In the lab, GeSe2 (phase not stated) shows a refractive index of 2.65 (at 589 nm, least principal value).
Q: What does HSE06 give for GeSe2 in I-42d?
A: The photon energy at which the absorption coefficient reaches 10 μm⁻¹ is 3.048 eV, the reflectivity at 589 nm is 22.89 %, the refractive index at a wavelength of 589 nm is 2.834, the absorption index k at 589 nm is 0.000, the refractive index at a wavelength of 193 nm is 1.934 and the absorption index k at 193 nm is 1.960.

Q: What does r2SCAN+D3(BJ) give for monoclinic Al2SeSBr2 in Pm?
A: The photon energy at which the absorption coefficient reaches 10 μm⁻¹ is 4.858 eV, the reflectivity at 589 nm is 13.42 %, the refractive index at a wavelength of 589 nm is 2.156, the absorption index k at 589 nm is 0.000, the refractive index at a wavelength of 193 nm is 2.415 and the absorption index k at 193 nm is 1.673.

Q: What does B1WC give for ScInN2 in P-421m (2 + 2 superlattice)?
A: The photon energy at which the absorption coefficient reaches 10 μm⁻¹ is 3.572 eV, the reflectivity at 589 nm is 17.80 %, the refractive index at a wavelength of 589 nm is 2.459, the absorption index k at 589 nm is 0.000, the refractive index at a wavelength of 193 nm is 2.661 and the absorption index k at 193 nm is 1.794.

Task: estimate the PBEsol result for trigonal NaScS2 (sodium scandium sulfide) in P3m1.
Answer: photon energy at which the absorption coefficient reaches 10 μm⁻¹ 2.484 eV, reflectivity at 589 nm 27.35 %, refractive index at a wavelength of 589 nm 3.192, absorption index k at 589 nm 0.001, refractive index at a wavelength of 193 nm 1.591 and absorption index k at 193 nm 1.615

Q: What does r2SCANh give for Sc2AlGaN4 in Pm (2 + 2 superlattice)?
A: The photon energy at which the absorption coefficient reaches 10 μm⁻¹ is 4.758 eV, the reflectivity at 589 nm is 17.95 %, the refractive index at a wavelength of 589 nm is 2.470, the absorption index k at 589 nm is 0.000, the refractive index at a wavelength of 193 nm is 3.220 and the absorption index k at 193 nm is 1.776.

Task: estimate the r2SCAN result for rhombohedral caesium cyanide in R3m.
Answer: photon energy at which the absorption coefficient reaches 10 μm⁻¹ 6.291 eV, reflectivity at 589 nm 6.055 %, refractive index at a wavelength of 589 nm 1.653, absorption index k at 589 nm 0.000, refractive index at a wavelength of 193 nm 2.142 and absorption index k at 193 nm 0.259

Q: What does r2SCAN give for rhombohedral ordered ZnSe0.25Te0.75 in R3m?
A: The photon energy at which the absorption coefficient reaches 10 μm⁻¹ is 2.899 eV, the reflectivity at 589 nm is 25.46 %, the refractive index at a wavelength of 589 nm is 3.034, the absorption index k at 589 nm is 0.088, the refractive index at a wavelength of 193 nm is 1.962 and the absorption index k at 193 nm is 2.270.

Task: estimate the PBEsol result for HfTiGe2O8 in I-4 (1 + 1 superlattice).
Answer: photon energy at which the absorption coefficient reaches 10 μm⁻¹ 2.805 eV, reflectivity at 589 nm 19.41 %, refractive index at a wavelength of 589 nm 2.575, absorption index k at 589 nm 0.000, refractive index at a wavelength of 193 nm 2.204 and absorption index k at 193 nm 1.282

Q: What does r2SCAN give for Sr2SiGeO6 in Pmma (2 + 2 superlattice)?
A: The photon energy at which the absorption coefficient reaches 10 μm⁻¹ is 6.345 eV, the reflectivity at 589 nm is 11.56 %, the refractive index at a wavelength of 589 nm is 2.030, the absorption index k at 589 nm is 0.001, the refractive index at a wavelength of 193 nm is 2.187 and the absorption index k at 193 nm is 0.161.

Task: estimate the r2SCAN+D3(BJ) result for orthorhombic ordered Sn0.5Ge0.5Se2 in P2221 (periodic 2/2 multilayer).
Answer: photon energy at which the absorption coefficient reaches 10 μm⁻¹ 2.357 eV, reflectivity at 589 nm 28.55 %, refractive index at a wavelength of 589 nm 3.291, absorption index k at 589 nm 0.094, refractive index at a wavelength of 193 nm 1.866 and absorption index k at 193 nm 1.762

Q: What does PBEsol give for rhombohedral Zn2Cd2SeTe3 in R3m (periodic 4/4 multilayer)?
A: The photon energy at which the absorption coefficient reaches 10 μm⁻¹ is 2.142 eV, the reflectivity at 589 nm is 31.48 %, the refractive index at a wavelength of 589 nm is 3.498, the absorption index k at 589 nm is 0.432, the refractive index at a wavelength of 193 nm is 1.413 and the absorption index k at 193 nm is 2.317.

Task: estimate the HSE06 result for monoclinic ordered GeSe0.5Te0.5 in Pm.
Answer: photon energy at which the absorption coefficient reaches 10 μm⁻¹ 1.154 eV, reflectivity at 589 nm 42.90 %, refractive index at a wavelength of 589 nm 4.417, absorption index k at 589 nm 1.263, refractive index at a wavelength of 193 nm 1.008 and absorption index k at 193 nm 2.366

Task: estimate the LAK result for monoclinic ordered GeS0.5Te0.5 in Pm.
Answer: photon energy at which the absorption coefficient reaches 10 μm⁻¹ 1.006 eV, reflectivity at 589 nm 41.22 %, absorption index k at 589 nm 1.167, refractive index at a wavelength of 193 nm 1.295 and absorption index k at 193 nm 2.279

Q: What does BEEF-vdW give for monoclinic ZrSnS4 (zirconium tin sulfide) in C2/m?
A: The photon energy at which the absorption coefficient reaches 10 μm⁻¹ is 1.643 eV, the reflectivity at 589 nm is 33.28 %, the refractive index at a wavelength of 589 nm is 3.196, the absorption index k at 589 nm is 1.246, the refractive index at a wavelength of 193 nm is 2.152 and the absorption index k at 193 nm is 2.347.

Task: estimate the r2SCAN result for trigonal Sr2H2O2ClBr in P3m1.
Answer: photon energy at which the absorption coefficient reaches 10 μm⁻¹ 6.270 eV, reflectivity at 589 nm 7.113 %, refractive index at a wavelength of 589 nm 1.727, absorption index k at 589 nm 0.000, refractive index at a wavelength of 193 nm 2.220 and absorption index k at 193 nm 0.194

Task: estimate the r2SCAN result for Zn2Cd2S2SeTe in P-4 (2 + 2 superlattice).
Answer: photon energy at which the absorption coefficient reaches 10 μm⁻¹ 3.061 eV, reflectivity at 589 nm 21.02 %, refractive index at a wavelength of 589 nm 2.686, absorption index k at 589 nm 0.133, refractive index at a wavelength of 193 nm 2.046 and absorption index k at 193 nm 1.941

Q: What does HSE06 give for tetragonal LaYAl2O6 (lanthanum yttrium aluminum oxide) in P4/mmm (periodic 1/1 multilayer)?
A: The photon energy at which the absorption coefficient reaches 10 μm⁻¹ is 6.550 eV, the reflectivity at 589 nm is 10.87 %, the refractive index at a wavelength of 589 nm is 1.984, the absorption index k at 589 nm is 0.000, the refractive index at a wavelength of 193 nm is 2.566 and the absorption index k at 193 nm is 0.122.

Task: estimate the TM result for tetragonal MgZnC (magnesium zinc carbide) in P4/nmm (periodic 1/1 multilayer).
Answer: photon energy at which the absorption coefficient reaches 10 μm⁻¹ 2.366 eV, reflectivity at 589 nm 32.43 %, refractive index at a wavelength of 589 nm 3.611, absorption index k at 589 nm 0.340, refractive index at a wavelength of 193 nm 2.161 and absorption index k at 193 nm 2.712

In experiments on GaPO4 (cristobalite type), the refractive index is 1.56 (at 589 nm).
Task: estimate the MS0 result for GaPO4 in I-4.
Answer: photon energy at which the absorption coefficient reaches 10 μm⁻¹ 6.877 eV, reflectivity at 589 nm 4.411 %, refractive index at a wavelength of 589 nm 1.532, absorption index k at 589 nm 0.000, refractive index at a wavelength of 193 nm 1.795 and absorption index k at 193 nm 0.025

Q: What does PBEsol give for wurtzite-derived Mg2PN3?
A: The photon energy at which the absorption coefficient reaches 10 μm⁻¹ is 4.940 eV, the reflectivity at 589 nm is 13.62 %, the refractive index at a wavelength of 589 nm is 2.170, the absorption index k at 589 nm is 0.000, the refractive index at a wavelength of 193 nm is 2.610 and the absorption index k at 193 nm is 0.918.

In the lab, ScN (Fm-3m) shows a refractive index of 2.46.
Task: estimate the r2SCAN result for tetragonal scandium(III) nitride in P42/mnm.
Answer: photon energy at which the absorption coefficient reaches 10 μm⁻¹ 3.516 eV, reflectivity at 589 nm 19.92 %, refractive index at a wavelength of 589 nm 2.612, absorption index k at 589 nm 0.000, refractive index at a wavelength of 193 nm 2.385 and absorption index k at 193 nm 1.848

Task: estimate the PBEsol result for Cd3S2Se in Cc.
Answer: photon energy at which the absorption coefficient reaches 10 μm⁻¹ 2.523 eV, reflectivity at 589 nm 22.58 %, refractive index at a wavelength of 589 nm 2.771, absorption index k at 589 nm 0.312, refractive index at a wavelength of 193 nm 1.990 and absorption index k at 193 nm 1.599

Task: estimate the rMGGAC result for Cs3Rb3TeSe5 in P31m (1 + 1 superlattice).
Answer: photon energy at which the absorption coefficient reaches 10 μm⁻¹ 3.651 eV, reflectivity at 589 nm 10.53 %, refractive index at a wavelength of 589 nm 1.961, absorption index k at 589 nm 0.010, refractive index at a wavelength of 193 nm 1.672 and absorption index k at 193 nm 1.495

Task: estimate the WC result for orthorhombic YSeS in Pmmm (periodic 1/1 multilayer).
Answer: photon energy at which the absorption coefficient reaches 10 μm⁻¹ 2.718 eV, reflectivity at 589 nm 28.18 %, refractive index at a wavelength of 589 nm 3.244, absorption index k at 589 nm 0.235, refractive index at a wavelength of 193 nm 1.824 and absorption index k at 193 nm 2.124